According to PBEsol, monoclinic TaTi$_{2}$Ni$_{3}$Al$_{18}$ (space group No. 5) has a mean atomic volume of 14.8 Å3/atom.
At the r2SCAN level, tetragonal Au$_{3}$Mg$_{2}$Cu$_{2}$ (space group No. 107) shows a density of states within about 0.4 eV of the Fermi energy of 0.296 states/eV per atom.